Calculated properties

According to binary-encounter-Bethe (BEB) theory on Hartree-Fock orbitals with an ωB97M-V threshold, gaseous AsH2Et (name: ethylarsine) (remark: not checked against measurements) has an electron-impact ionization rate coefficient (Maxwellian electrons, kT = 2 eV) of 3.2e-16 m³/s, an electron-impact ionization rate coefficient (Maxwellian electrons, kT = 3 eV) of 2.5e-15 m³/s, an electron-impact ionization rate coefficient (Maxwellian electrons, kT = 5 eV) of 1.5e-14 m³/s and an electron-impact ionization rate coefficient (Maxwellian electrons, kT = 10 eV) of 7.6e-14 m³/s.

At the binary-encounter-Bethe (BEB) theory on Hartree-Fock orbitals with an ωB97M-V threshold level, gaseous Rh(C2H4)(CO) (name: carbonyl(ethylene)rhodium) (remark: not checked against measurements; Hartree-Fock's electronic state may differ from DFT's) shows an electron-impact ionization rate coefficient (Maxwellian electrons, kT = 2 eV) of 5e-16 m³/s, an electron-impact ionization rate coefficient (Maxwellian electrons, kT = 3 eV) of 3.4e-15 m³/s, an electron-impact ionization rate coefficient (Maxwellian electrons, kT = 5 eV) of 1.9e-14 m³/s and an electron-impact ionization rate coefficient (Maxwellian electrons, kT = 10 eV) of 9.4e-14 m³/s.

At the binary-encounter-Bethe (BEB) theory on Hartree-Fock orbitals with an ωB97M-V threshold level, gaseous CClI2 (name: chlorodiiodomethyl radical) (remark: not checked against measurements) shows an electron-impact ionization rate coefficient (Maxwellian electrons, kT = 2 eV) of 7.5e-16 m³/s, an electron-impact ionization rate coefficient (Maxwellian electrons, kT = 3 eV) of 5.1e-15 m³/s, an electron-impact ionization rate coefficient (Maxwellian electrons, kT = 5 eV) of 2.8e-14 m³/s and an electron-impact ionization rate coefficient (Maxwellian electrons, kT = 10 eV) of 1.2e-13 m³/s.

At the binary-encounter-Bethe (BEB) theory on Hartree-Fock orbitals with an ωB97M-V threshold level, gaseous GaMe2(OH) (name: hydroxodimethylgallium) (remark: not checked against measurements) shows an electron-impact ionization rate coefficient (Maxwellian electrons, kT = 2 eV) of 1.7e-16 m³/s, an electron-impact ionization rate coefficient (Maxwellian electrons, kT = 3 eV) of 1.6e-15 m³/s, an electron-impact ionization rate coefficient (Maxwellian electrons, kT = 5 eV) of 1.1e-14 m³/s and an electron-impact ionization rate coefficient (Maxwellian electrons, kT = 10 eV) of 6.5e-14 m³/s.

According to binary-encounter-Bethe (BEB) theory on Hartree-Fock orbitals with an ωB97M-V threshold, gaseous Te(OH)(OMe) (name: hydroxo(methoxo)tellurium) (remark: not checked against measurements) has an electron-impact ionization rate coefficient (Maxwellian electrons, kT = 2 eV) of 5.1e-16 m³/s, an electron-impact ionization rate coefficient (Maxwellian electrons, kT = 3 eV) of 3.1e-15 m³/s, an electron-impact ionization rate coefficient (Maxwellian electrons, kT = 5 eV) of 1.6e-14 m³/s and an electron-impact ionization rate coefficient (Maxwellian electrons, kT = 10 eV) of 7.6e-14 m³/s.

At the binary-encounter-Bethe (BEB) theory on Hartree-Fock orbitals with an ωB97M-V threshold level, gaseous BrCl (name: bromine monochloride) (remark: not checked against measurements) shows an electron-impact ionization rate coefficient (Maxwellian electrons, kT = 2 eV) of 1.7e-16 m³/s, an electron-impact ionization rate coefficient (Maxwellian electrons, kT = 3 eV) of 1.5e-15 m³/s, an electron-impact ionization rate coefficient (Maxwellian electrons, kT = 5 eV) of 1e-14 m³/s and an electron-impact ionization rate coefficient (Maxwellian electrons, kT = 10 eV) of 5.3e-14 m³/s.

At the binary-encounter-Bethe (BEB) theory on Hartree-Fock orbitals with an ωB97M-V threshold level, gaseous Ir(CO) (name: carbonyliridium) (remark: not checked against measurements; Hartree-Fock's electronic state may differ from DFT's) shows an electron-impact ionization rate coefficient (Maxwellian electrons, kT = 2 eV) of 4e-16 m³/s, an electron-impact ionization rate coefficient (Maxwellian electrons, kT = 3 eV) of 2.7e-15 m³/s, an electron-impact ionization rate coefficient (Maxwellian electrons, kT = 5 eV) of 1.5e-14 m³/s and an electron-impact ionization rate coefficient (Maxwellian electrons, kT = 10 eV) of 6.8e-14 m³/s.

According to binary-encounter-Bethe (BEB) theory on Hartree-Fock orbitals with an ωB97M-V threshold, gaseous Te(NH2)(NEtMe) (name: amido(ethylmethylamido)tellurium) (remark: not checked against measurements) has an electron-impact ionization rate coefficient (Maxwellian electrons, kT = 2 eV) of 9.1e-16 m³/s, an electron-impact ionization rate coefficient (Maxwellian electrons, kT = 3 eV) of 5.5e-15 m³/s, an electron-impact ionization rate coefficient (Maxwellian electrons, kT = 5 eV) of 2.9e-14 m³/s and an electron-impact ionization rate coefficient (Maxwellian electrons, kT = 10 eV) of 1.3e-13 m³/s.

According to binary-encounter-Bethe (BEB) theory on Hartree-Fock orbitals with an ωB97M-V threshold, gaseous SnHEt2 (name: diethylhydridotin) (remark: not checked against measurements) has an electron-impact ionization rate coefficient (Maxwellian electrons, kT = 2 eV) of 8.2e-16 m³/s, an electron-impact ionization rate coefficient (Maxwellian electrons, kT = 3 eV) of 4.9e-15 m³/s, an electron-impact ionization rate coefficient (Maxwellian electrons, kT = 5 eV) of 2.6e-14 m³/s and an electron-impact ionization rate coefficient (Maxwellian electrons, kT = 10 eV) of 1.2e-13 m³/s.

According to binary-encounter-Bethe (BEB) theory on Hartree-Fock orbitals with an ωB97M-V threshold, gaseous ZrCl2(OtBu) (name: (tert-butoxo)dichlorozirconium) (remark: not checked against measurements; Hartree-Fock's electronic state may differ from DFT's) has an electron-impact ionization rate coefficient (Maxwellian electrons, kT = 2 eV) of 6.1e-16 m³/s, an electron-impact ionization rate coefficient (Maxwellian electrons, kT = 3 eV) of 4.2e-15 m³/s, an electron-impact ionization rate coefficient (Maxwellian electrons, kT = 5 eV) of 2.7e-14 m³/s and an electron-impact ionization rate coefficient (Maxwellian electrons, kT = 10 eV) of 1.4e-13 m³/s.

At the binary-encounter-Bethe (BEB) theory on Hartree-Fock orbitals with an ωB97M-V threshold level, gaseous In(SH)3 (name: tris(sulfanyl)indium) (remark: not checked against measurements) shows an electron-impact ionization rate coefficient (Maxwellian electrons, kT = 2 eV) of 5.6e-16 m³/s, an electron-impact ionization rate coefficient (Maxwellian electrons, kT = 3 eV) of 4.4e-15 m³/s, an electron-impact ionization rate coefficient (Maxwellian electrons, kT = 5 eV) of 2.6e-14 m³/s and an electron-impact ionization rate coefficient (Maxwellian electrons, kT = 10 eV) of 1.2e-13 m³/s.

At the binary-encounter-Bethe (BEB) theory on Hartree-Fock orbitals with an ωB97M-V threshold level, gaseous SiFI2 (name: fluorodiiodosilyl radical) (remark: not checked against measurements) shows an electron-impact ionization rate coefficient (Maxwellian electrons, kT = 2 eV) of 6.4e-16 m³/s, an electron-impact ionization rate coefficient (Maxwellian electrons, kT = 3 eV) of 4.6e-15 m³/s, an electron-impact ionization rate coefficient (Maxwellian electrons, kT = 5 eV) of 2.6e-14 m³/s and an electron-impact ionization rate coefficient (Maxwellian electrons, kT = 10 eV) of 1.2e-13 m³/s.